| Compound | Symmetry | Case | Method | Remark | Result |
|---|---|---|---|---|---|
| KNaZnTe2 | I-4m2, #119 | - | PET-OMat-S (machine-learned potential) | - | volume 33 Å³ per atom |
| Ti5WCu2 | I4/mmm, #139 | - | rev-vdW-DF2 | - | volume 15 Å³ per atom |
| FrFeF6 | R-3m, #166 | - | r2SCAN meta-GGA | without LO-TO splitting | top optical phonon 681 cm⁻¹ |
| rhombohedral lanthanum aluminum oxide | - | uniaxial strain ε = -0.8% along [0001] | r2SCAN meta-GGA | - | mean transverse strain 0.156 % |
| WAl3 | Pm-3m, #221 | - | vdW-DF3-opt2 | - | volume 15 Å³ per atom |
| NbVAl2 | I4/mmm, #139 | - | DFT (PBEsol) | - | density of states within about 0.2 eV of the Fermi level 0.643 states/eV per atom; mean Fermi velocity 4.498 10⁵ m/s; Drude plasma energy (mean over directions) 5.203 eV; Drude plasma energy (in the basal plane) 4.555 eV; Drude plasma energy (along c) 6.303 eV; resistivity times mean free path, ρλ (mean over directions) 9.666 10⁻¹⁶ Ω m² |
| SnGe3O8 | R-3, #148 | - | SCAN | doubtful: the cell and its end members may not have kept one structure | energy of mixing from SnO2 and GeO2 in the Pa-3 structure -11.10 meV/atom |
| InAl2NP2 | Imm2 | +3% biaxial strain in the (001) plane, other dimensions held | PBE0-1/3 | - | calculated smallest direct gap 2.723 eV |
| MgZn2Se3 | Cm, #8 | - | WC | - | hole mass (harmonic mean over directions) 0.321 m_e; energy of mixing from MgSe and ZnSe in the R3m structure 8.852 meV/atom |
| PdAu2Zn | P4mm, #99 | - | HSE06 hybrid DFT | doubtful: it includes the strain energy of another functional's geometry | energy of formation -0.3 eV per atom |
| Cs2Na2HgAs2 | R-3m, #166 | - | DD-r2SCANH | - | calculated smallest direct gap 1.855 eV |
| ZrPtCoAl | F-43m, #216 | - | vdW-DF2 | not the ground state | density of states within about 0.2 eV of the Fermi level 0.672 states/eV per atom; mean Fermi velocity 2.840 10⁵ m/s; spin polarisation near the Fermi level -12.03 %; largest spin moment on one atom 1.386 μB |
| YTlSSe | P-6m2, #187 | uniaxial strain ε = -2.4% along [0001] | DFT (PBEsol) | - | energy relative to the unstrained cell 3.231 meV/atom; uniaxial stress, positive in tension -1.612 GPa |
| TaGe | I4_1md, #109 | at the lattice parameters of TaP | r2SCAN meta-GGA | - | density of states within about 0.2 eV of the Fermi level 0.748 states/eV per atom; mean Fermi velocity 2.582 10⁵ m/s |
| CdCN2 (cadmium carbodiimide) | I-42d, #122 | +1.5% (100) biaxial strain | HISS | - | calculated band gap 4.4 eV |
| SnSi6C | P-42m, #111 | - | rMGGAC | - | calculated band gap 0.0 eV |